Calculations on a substitutional oxygen impurity at the iodine site ($\mathrm{O_{I}}$) in RbI$_3$ [Pnma] (Wyckoff site 4c, atomic coordinates 0.34, 0.25, 0.35) with r2SCAN+rVV10 with HSE06 band edges yield a number of unpaired electrons (q = +1) of 0.00, a number of unpaired electrons (q = 0) of 1 and a number of unpaired electrons (q = -1) of 0.00.
With r2SCAN with HSE06 band edges, we obtain for a substitutional carbon impurity at the oxygen site ($\mathrm{C_{O}}$) in epsilon-Ag$_2$V$_4$O$_{11}$ [C2/m] (site multiplicity 4, Wyckoff letter i, coordinates 0.32, 0, 0.36) (remark: further charges may be stable) a number of unpaired electrons (q = +4) of 0.00 and a number of unpaired electrons (q = +3) of 1.
With r2SCAN with HSE06 band edges, we obtain for a substitutional nitrogen impurity at the antimony site ($\mathrm{N_{Sb}}$) in half-Heusler ScNiSb a number of unpaired electrons (q = 0) of 0.00 and a number of unpaired electrons (q = -1) of 1.
With r2SCAN with HSE06 band edges, we obtain for a sulfur-on-zinc antisite defect ($\mathrm{S_{Zn}}$) in ordered Hg$_{0.5}$Zn$_{0.5}$S [P-4m2] a number of unpaired electrons (q = +2) of 0.00, a number of unpaired electrons (q = +1) of 1, a number of unpaired electrons (q = 0) of 0.00, a number of unpaired electrons (q = -1) of 1 and a number of unpaired electrons (q = -2) of 0.00.
Calculations on F on O's site in HfSnSi2O7 [C2] (site 4c at 0.14 0.19 0.26) with r2SCAN with HSE06 band edges yield a number of unpaired electrons (q = +1) of 0.00, a number of unpaired electrons (q = 0) of 1 and a number of unpaired electrons (q = -1) of 0.00.
With r2SCAN+rVV10 with HSE06 band edges, we obtain for a substitutional antimony impurity at the germanium site ($\mathrm{Sb_{Ge}}$) in PdGeSeS$_2$ [C2/m] a number of unpaired electrons (q = +1) of 0.00, a number of unpaired electrons (q = 0) of 1 and a number of unpaired electrons (q = -1) of 0.00.
With r2SCAN+rVV10 with HSE06 band edges, we obtain for a hydrogen interstitial defect ($\mathrm{H_{i}}$) in InBr$_3$ [R-3] a number of unpaired electrons (q = +1) of 0.00, a number of unpaired electrons (q = 0) of 1 and a number of unpaired electrons (q = -1) of 0.00.
With r2SCAN with HSE06 band edges, we obtain for an indium vacancy ($\mathrm{V_{In}}$) in Ba$_8$In$_8$O$_{19}$ [Cm] (2a position with (x, y, z) = (0.75, 0, 0.33)) (remark: further charges may be stable) a number of unpaired electrons (q = +1) of 0.00, a number of unpaired electrons (q = 0) of 1, a number of unpaired electrons (q = -1) of 0.00, a number of unpaired electrons (q = -2) of 1 and a number of unpaired electrons (q = -3) of 0.00.
With r2SCAN with HSE06 band edges, we obtain for a substitutional arsenic impurity at the selenium site ($\mathrm{As_{Se}}$) in Cu$_2$TiSe$_3$ [C2/m] (site multiplicity 4, Wyckoff letter i, coordinates 0.24, 0, 0.21) a number of unpaired electrons (q = 0) of 1 and a number of unpaired electrons (q = -1) of 0.00.
With r2SCAN with HSE06 band edges, we obtain for F on O's site in Sr4Ta2O9 [P63/m] (site 12i at 0.08 0.35 0.6) a number of unpaired electrons (q = +1) of 0.00, a number of unpaired electrons (q = 0) of 1 and a number of unpaired electrons (q = -1) of 0.00.
With r2SCAN with HSE06 band edges, we obtain for a substitutional manganese impurity at the zirconium site ($\mathrm{Mn_{Zr}}$) in α-ZrW$_2$O$_8$ (remark: further charges may be stable) a number of unpaired electrons (q = +2) of 1, a number of unpaired electrons (q = +1) of 2, a number of unpaired electrons (q = 0) of 3, a number of unpaired electrons (q = -1) of 4 and a number of unpaired electrons (q = -2) of 5.
With r2SCAN with HSE06 band edges, we obtain for a substitutional zirconium impurity at the zinc site ($\mathrm{Zr_{Zn}}$) in ZnSe (remark: further charges may be stable) a number of unpaired electrons (q = +2) of 0.00, a number of unpaired electrons (q = +1) of 1 and a number of unpaired electrons (q = 0) of 2.